| Formula | Space group | System | Functional | Remark | Formation enthalpy [eV] |
|---|---|---|---|---|---|
| K3Ta2NbO9 | Cmmm | neutral point defect F_i, 30-atom cell, from the pure elements | optB88-vdW | doubtful: it includes the strain energy of another functional's geometry | 0.79 |
| Ba7Bi3O2 | I4/mmm | neutral Ba vacancy (site 2 of 3), 24-atom cell, from the pure elements | DFT-PBEsol | - | 1.69 |
| FeNi7 | P4/mmm | neutral point defect Va_Ni (site 2 of 3), 32-atom cell, Fe-rich | DFT-PBEsol | - | 1.77 |
| HfPd14Al | P4/mmm | neutral Pd vacancy (site 3 of 5), 32-atom cell, from the pure elements | PET-OMAD-S (machine-learned potential) | - | 1.76 |
| La2MnRh4Ge3 | P-4m2 | neutral point defect Va_La, 30-atom cell, from the pure elements | r2SCAN+rVV10 | not the ground state; doubtful: it includes the strain energy of another functional's geometry | 4.54 |
| Ni3Zn | I4/mmm | neutral point defect Va_Zn, 32-atom cell, Ni-rich | r2SCAN+rVV10 | doubtful: it includes the strain energy of another functional's geometry | 2.05 |
| ZnN2H4Te | P21 | neutral point defect Va_H (site 4 of 4), 32-atom cell, from the pure elements | DFT-HSE06 | - | 1.82 |
| Li2MnZrSe4 | P2/m | neutral Zr-on-Li antisite (site 1 of 2), 32-atom cell, from the pure elements | DFT-r2SCAN | not the ground state | 0.36 |
| MoPtNi2 | I4/mmm | neutral Pt vacancy, 32-atom cell, from the pure elements | MACE-MPA-0 (machine-learned potential) | - | 2.36 |
| MgZnSnO4 | Imma | neutral O vacancy (next to 1 Mg, 2 Sn and 1 Zn), 28-atom cell, from the pure elements | SevenNet-0 (machine-learned potential) | - | 5.07 |
| TiMoGe4 | C2/m | neutral Mo vacancy, 36-atom cell, from the pure elements | DFT-PBEsol | - | 2.96 |
| MgPrNi4 | F-43m | neutral Ni-on-Mg antisite, 24-atom cell, from the pure elements | DFT-r2SCAN | doubtful | 0.65 |
| Ba3Ru2NiO9 | P-3m1 | neutral point defect Va_Ba (site 2 of 2), 30-atom cell, from the pure elements | r2SCAN-L | not the ground state; doubtful: it includes the strain energy of another functional's geometry | 7.87 |
| K2NaInI4 | P2/m | neutral point defect I_In, 32-atom cell, from the pure elements | DFT (LDA) | doubtful: it includes the strain energy of another functional's geometry | 0.50 |
| MnPdO4 | P21/c | neutral point defect Va_O (next to 2 Mn and 1 Pd), 36-atom cell, from the pure elements | DFT-PBEsol | doubtful: it relaxed to a cell whose proportions differ from the given one's by over 8% | 2.14 |
| La2Rh4ZnGe3 | P-4m2 | neutral Rh-on-Ge antisite (5-fold site), 30-atom cell, from the pure elements | DFT-HSE06 | doubtful: it includes the strain energy of another functional's geometry | 2.09 |
| GaAlS3 | P1 | neutral point defect Va_Al (4-fold site), 30-atom cell, from the pure elements | DFT (LDA) | doubtful: it includes the strain energy of another functional's geometry | 4.90 |
| VZrCN | R-3m | neutral point defect Va_C, 32-atom cell, from the pure elements | PET-OMat-S (machine-learned potential) | - | 0.47 |
| Au4Ag3Al | P4/mmm | neutral point defect Al_Au (12-fold site), 32-atom cell, from the pure elements | MS1 | doubtful: it includes the strain energy of another functional's geometry | -0.54 |
| In2GaSe3 | C2/m | neutral point defect Va_Ga, 36-atom cell, from the pure elements | DFT (LDA) | doubtful: it includes the strain energy of another functional's geometry | 3.25 |
| BaZnS2O8 | P-3 | neutral point defect Va_S, 36-atom cell, from the pure elements | SevenNet-0 (machine-learned potential) | - | 13.38 |
| ScZn3InO6 | R3m | neutral O vacancy (site 4 of 6), 33-atom cell, from the pure elements | DFT-r2SCAN | - | 6.26 |
| NiZn2Al6 | P31m | neutral point defect Ni_Al (4-fold site), 27-atom cell, from the pure elements | r2SCAN+rVV10 | - | -0.22 |
| Al3BP2As2 | R3m | neutral As-on-P antisite (site 1 of 2), 32-atom cell, from the pure elements | DFT-HSE06 | doubtful: it includes the strain energy of another functional's geometry | 0.36 |